First-principles data

According to r²SCAN, the (110) surface of full-Heusler Ru2MnSi (remark: on (110), O next to Mn and Ru, H to Ru) has a r2SCAN dissociative adsorption energy of H2O (adjacent fragments) of -0.81 eV.

At the PBEsol level, Fe2Co3Ga (P-3m1) shows a bulk modulus B of 214 GPa.

According to r²SCAN+rVV10, Zr2GaSb3 (P-4m2) has a ρ of 7.65 g/cm³, a formation energy with respect to competing phases of -26 meV/atom, an atomization energy per atom of 4.59 eV per atom and a D(EF) of 0.32 per eV per atom.

At the the study of a defect (r²SCAN, against HSE06's band edges) level, the point defect Ca_i in ZnIn4P4S (R3m) shows a ΔEf of the defect at midgap under optimal growth conditions for its formation of 0.94 eV and an interstitial formation energy at mid-gap (elemental reference) of -2.02 eV.